Simulation summary

We ran HSE06 on the (Nb_Hf + F_i) complex in monoclinic HfO2 (charge -2, spin 1, about C1 symmetry, nucleus: Hf with 7 O at 2.03 to 2.35 Å and 1 F at 2.27 Å, 3.38 Å from the atom with the most spin) (remark: hardly checked against measurements for such a metal; the isotropic part lacks core polarization) and found that its hafnium-177 hyperfine interaction tensor eigenvalue closest to zero is 4.90 MHz, its ¹⁷⁷Hf A-tensor eigenvalue of intermediate magnitude is 5.25 MHz and its ¹⁷⁷Hf A-tensor eigenvalue of largest magnitude is 5.43 MHz.